Calculated properties

dimerized Si(100) (2×1) with a single Cl chemisorbed on every dimer atom, one impact of a neutral 75 eV Ar atom, incidence 0° from the normal, target 0.1 Å from the outermost atom, Cl, straight path 0.10 Å from Cl elevated 1.9 Å above the top and 0.67 Å from Si at the top, T$_{slab}$ = 0 K, depth counted down from the host's highest atom, negative above / r2SCAN molecular dynamics (remark: one trajectory, not a mean) / ΔE$_{pot}$ at 0.7 fs: -0.01 eV / ΔE$_{pot}$ at 4.1 fs: 0.07 eV / ΔE$_{pot}$ at 7.5 fs: 1.08 eV / ΔE$_{pot}$ at 11 fs: 7.98 eV / ΔE$_{pot}$ at 15 fs: 35.31 eV / ΔE$_{pot}$ at 16 fs: 38.68 eV